First-principles data

BiIn2FeO6 [R3, #146]; TASK (remark: not the ground state); net spin moment 0.50 μB per atom
Mn2Fe5In [I4/mmm, #139], in the Mn2Fe5Al lattice; r2SCAN meta-GGA (remark: doubtful); bulk modulus B0 214 GPa
TlCrF6 [R-3]; DFT (PBEsol); net spin moment 0.38 μB per atom
La2SiO5 [C2/c], +1.5% biaxial strain in the (001) plane; HSE06 hybrid DFT; CBM effective mass 0.67 m₀
Al8GaSi [P1]; PET-OMAD-S (machine-learned potential) (remark: doubtful); formation energy per atom 0.04 eV per atom
CaMgAl2O5 [Cm, #8]; DFT (PBEsol); mean distance d_avg of the 8 nearest atoms from the Mg site 2.381 Å
FeCu7 [I4/mmm]; HSE06 hybrid DFT; formation energy per atom 0.04 eV per atom
TiRe2S4Se2 [P3m1, #156], P = 1 GPa; DFT-LDA; DOS near EF (about ±0.2 eV) 0.601 states/eV per atom
YSc6InN8 [C2/m, #12], +3% (001) biaxial strain, out-of-plane dimension fixed; DFT (PBEsol) (remark: doubtful: two programs disagree under PBEsol); strain energy per atom 28.92 meV/atom
TaSn3Se8 [P3m1, #156]; r2SCAN+rVV10; average volume per atom 25.5 Å^3/atom
Ge [P4_32_12, #96], +1% (001) biaxial strain, out-of-plane dimension fixed; DFT (PBEsol) (remark: doubtful: the gap is so narrow that the bands may be inverted); CBM effective mass 0.06 m₀; vs experiment: unstrained Ge (Fd-3m): electron mass 1.64 m_e (heavy electrons (larger of two masses))
AlYAu2 [Fm-3m]; RPA@r2SCAN (remark: doubtful: it includes the strain energy of another functional's geometry); formation energy per atom -0.70 eV per atom
MnCoSn [I4mm, #107]; HISS (remark: doubtful; without LO-TO splitting); maximum zone-center phonon frequency (no LO-TO splitting) 236 cm^-1
WMoRuNi [Pmm2, #25]; PET-OMat-S (machine-learned potential); softest optical mode frequency at q = 0 (negative if unstable) 61.07 cm^-1
VFe2S4 [Cm]; DFT (PBEsol); average volume per atom 13.2 Å^3/atom
SrPtO3 [P6_322, #182]; TASK; mh* (harmonic average over directions) 2.258 m₀